First-principles data

crystal	symmetry	system	functional	remark	result
monoclinic yttrium zirconium carbide Y2ZrC3	C2/m	-	PET-OMat-S (machine-learned potential)	-	highest zone-centre vibration of the computed cell 536.7 cm⁻¹
rhombohedral tin hafnium oxide SnHfO3	R3m	-	LAK	-	hole mass (harmonic mean over directions) 0.985 m_e
hexagonal tantalum gallium boride Ta2GaB	P63/mmc	-	N12	-	formation energy -0.64 eV per atom
trigonal Cd2Mg2SSe3	P3m1	ε_biax = +2% in the (11-20) plane, all other strains zero	WC	-	energy relative to the unstrained cell 6.678 meV/atom; mean in-plane stress, positive in tension 2.137 GPa
orthorhombic silver palladium oxide AgPdO2	Pmmm	-	DFT-LDA	-	formation energy -0.50 eV per atom
AlTe	Fm-3m	+1.5% uniaxial strain along [001], other dimensions held	PET-OMAD-S (machine-learned potential)	-	energy relative to the unstrained cell 1.784 meV/atom; uniaxial stress, positive in tension 1.497 GPa
trigonal cadmium zinc telluride CdZnTe2	P3m1	-	DFT (PBEsol)	-	formation energy -0.36 eV per atom
Li2CaSi	F-43m	-	SCAN	-	formation energy -0.28 eV per atom
trigonal hafnium zirconium platinum selenide HfZrPtSe6	P3m1	-1% biaxial strain parallel to (0001)	rVV10	-	volume 24.4 Å³ per atom
ZrPdNiGa	F-43m	-	HSE06 hybrid DFT	-	formation energy -0.70 eV per atom
orthorhombic scandium gallium nitride Sc2GaN3	Immm	-	HSE06 hybrid DFT	-	calculated smallest direct gap 2.893 eV
tetragonal GaCu2BTe4	I-4	+1% [100] uniaxial strain	rev-vdW-DF2	-	energy relative to the unstrained cell 0.321 meV/atom; uniaxial stress, positive in tension 0.498 GPa
tetragonal Lu-Pd-Ag compound Lu2PdAg	P4/mmm	-	r2SCAN meta-GGA	-	volume 21.0 Å³ per atom
orthorhombic CsPbBr3	Pnma	+1.6% uniaxial strain along [001], other dimensions held	DFT (PBEsol)	without LO-TO splitting	highest zone-center phonon frequency 144 cm⁻¹
tetragonal Mn-Sn compound Mn2Sn	P4/nmm	-	DFT (PBEsol)	doubtful	density 8.345 g/cm³; mean distance to the nearest neighbour 2.515 Å; lattice constant a 3.852 Å; lattice constant c 6.131 Å; mean distance from the Sn site to its 9 nearest neighbours 2.755 Å
hexagonal Sr-Ru-Ga compound SrRu3Ga2	P6/mmm	-	DFT-LDA	-	density of states within about 0.2 eV of the Fermi level 1.626 states/eV per atom; largest spin moment on one atom 0.001 μB
ScGeSb	P4/nmm	-	PET-OMat-S (machine-learned potential)	-	bulk modulus 69 GPa
trigonal GeBi4Te7	P-3m1	ε_biax = -3% in the (0001) plane, all other strains zero	r²SCAN+rVV10	-	mean distance to the nearest neighbour 3.018 Å; shortest distance from Te to its first shell of neighbours 2.947 Å; longest distance from Te to its first shell of neighbours 3.223 Å
monoclinic SnHf2S4TeSe	Cm	strained +2.25% in shear between [100] and [010]	HSE06+D3(BJ)	doubtful	calculated smallest direct gap 1.195 eV; energy relative to the unstrained cell 0.625 meV/atom
cubic Mg-Lu-Ag compound MgLu2Ag	Fm-3m	-	DFT (PBEsol)	-	formation energy -0.13 eV per atom
NbSiAs	P4/nmm	-	r²SCAN+SOC	-	formation energy -0.65 eV per atom
tetragonal barium copper oxide BaCu2O2	I41/amd	strained +6.75% in shear between [001] and [100]	r2SCAN meta-GGA	-	lowest optical phonon at the zone centre (negative if imaginary) 49.45 cm⁻¹; mean electronic relative permittivity 5.572; long-wavelength refractive index (mean over directions) 2.361
AlB3N4	P-4m2	-	r2SCAN meta-GGA	-	lattice constant a 2.669 Å; lattice constant c 7.763 Å; density 3.467 g/cm³; mean distance to the nearest neighbour 1.625 Å
Mg3ZnO4	Pmm2	-	HSE06 hybrid DFT	-	calculated band gap 3.58 eV